1. InGa5PAs5 [P1, No. 1]: r²SCAN ρ 5.188 g/cm³, average nearest-neighbor distance 2.437 Å, lattice parameter along the a axis 6.980 Å, unit cell dimension b 6.983 Å, c-axis length 6.985 Å, average distance d_avg from Ga to the 4 nearest atoms 2.446 Å
2. Sn8Bi2As3P [Pm, No. 6]: GGA-PBEsol ρ 7.368 g/cm³, average nearest-neighbor distance 2.854 Å, lattice parameter along the a axis 7.129 Å, unit cell dimension b 4.139 Å, c-axis length 12.63 Å, conventional-cell β 100.9 deg